Computed values

trigonal Al4Ga4Se7S (P3m1, #156), point defect Se(Ga)^× (site 3 of 4), 48-atom supercell; r²SCAN+D3(BJ)-ATM; total spin magnetic moment of the cell 1 Bohr magnetons; maximum site-projected spin moment 0.202 Bohr magnetons
A-type La2O3, substitutional vanadium on the La site, 1 out of 18; DFT (r2SCAN); total spin magnetic moment of the cell 2 Bohr magnetons; maximum site-projected spin moment 1.445 Bohr magnetons
SrAlNbO5 (C2/c), Zn substituting for Al, 1 in 4; DFT (r2SCAN); total spin magnetic moment of the cell 1 Bohr magnetons; maximum site-projected spin moment 0.244 Bohr magnetons
ferroelectric LiTaO3 (R3c), Fe substituting for Li, 1 in 8; PBEsol+SOC; total spin magnetic moment of the cell 3.02 Bohr magnetons; maximum site-projected spin moment 3.165 Bohr magnetons; magnitude of the largest atomic orbital magnetic moment 0.256 Bohr magnetons